DFT results

formula & space group & functional & result \\
\hline
U2V2O11 & P21/c & HSE06 & calculated minimum direct band gap 4.27 eV \\
HfTe₃ & P2₁/m & rev-vdW-DF2 & cell volume per atom 28.8 A^3/atom \\
AgCuZnGeTe₄ & I4̄ & r2SCAN+rVV10 & cell volume per atom 28.4 A^3/atom \\
Ti3V2Ge3 & P63/mcm & r2SCAN with spin-orbit coupling, self-consistent & magnetic anisotropy energy density K calculated self-consistently with r²SCAN -0.293 MJ/m³; magnetocrystalline anisotropy energy (MAE) per magnetic atom from self-consistent r²SCAN calculations -0.111 meV \\